{"compound": "short-circuited W(110)/Hf0.5Zr0.5O2(001)/W(110) capacitor with a polar Pca2_1 film", "system": "8 cation planes thick, ordered alloy, bcc W strained to fit the film, abrupt single-domain model, polarization counted from cubic fluorite, with La in place of all the outermost cations and 1/2 O removed for each outermost cation at its top interface, polarized away from the top interface, at the interface that the polarization points away from", "method": "r2SCAN+rVV10", "remark": "not checked against measurements; the film reconstructed here", "area-normalised count of contacts from film oxygen to electrode tungsten [per nm²]": 12.6, "minimum distance between O in the film and W in the electrode [Å]": 1.98, "⟨d⟩ of O(film)–W(electrode) contacts [Å]": 2.13, "area-normalised count of contacts from film lanthanum to electrode tungsten [per nm²]": 30.3, "minimum distance between La in the film and W in the electrode [Å]": 3.21, "⟨d⟩ of La(film)–W(electrode) contacts [Å]": 3.82}
{"compound": "ferroelectric o-phase (Pca21) ZrO2 (111) layer between two grounded W-terminated WN (0001) contacts", "system": "6 cation planes thick, NiAs-type WN strained to fit the film, abrupt single-domain model, polarization counted from cubic fluorite, at the interface that the polarization points away from", "method": "r2SCAN+rVV10", "remark": "not checked against measurements", "area-normalised count of contacts from film oxygen to electrode tungsten [per nm²]": 15.3, "minimum distance between O in the film and W in the electrode [Å]": 1.98, "⟨d⟩ of O(film)–W(electrode) contacts [Å]": 2.18, "area-normalised count of contacts from film zirconium to electrode tungsten [per nm²]": 32.8, "minimum distance between Zr in the film and W in the electrode [Å]": 3.00, "⟨d⟩ of Zr(film)–W(electrode) contacts [Å]": 3.42}